Task: estimate the LAK on r²SCAN geometries result for a Zn atom (bonded to 4 O; 2.57 Å from the defect) at interstitial H (charge +1; as a hydroxyl; nearest metals Ga at 2.3 Å, Zn at 2.6 Å, Zn at 2.8 Å, Ga at 3.3 Å and In at 3.5 Å) in a-InGaZnO$_4$ (low density, 5.24 g/cc) (remark: such values missed their lab check; a learned potential made the glass).
Answer: ⁶⁷Zn quadrupole coupling constant (C_Q) 13.3 MHz